DFT results

Calculations on δ′-NbN (P63/mmc) (+1.6% biaxial strain in the (0001) plane) with PBE yield a strain along the (0001) plane normal of -0.789 %.
With PBE, we obtain for AlBAs2 (No. 51) (remark: doubtful) a density of states N(E) averaged over approximately EF ± 0.2 eV of 0.050 states/eV per atom.